1. low-density a-InGaZnO4 (ρ = 5.24 g/cm³), O atom (bonded to 1 In, 1 Ga and 1 Zn; 3.39 Å from the defect) at an O vacancy (charge 0; the missing O was bonded to 2 In, 1 Ga and 1 Zn; nearest metals Ga at 1.6 Å, Zn at 1.7 Å, In at 2.5 Å, In at 3.2 Å and Ga at 3.8 Å): r²SCAN (remark: not checked against measurements; a learned potential made the glass; with the core hole its sign may differ) initial-state oxygen 1s core-electron binding energy minus its mean value in the film without defects -0.29 eV, initial-state ΔBE(O 1s) vs. the same atom without the defect -0.42 eV